First-principles data

We ran rev-vdW-DF2 on COOH adsorbed on the Rh (100) facet and found that its shortest O–Rh bond length between adsorbate and surface is 2.16 Å, its shortest C–Rh bond length between adsorbate and surface is 2.09 Å, its length of the longest O-C bond within the adsorbed species is 1.35 Å and its r(O–H) within the adsorbate is 0.98 Å.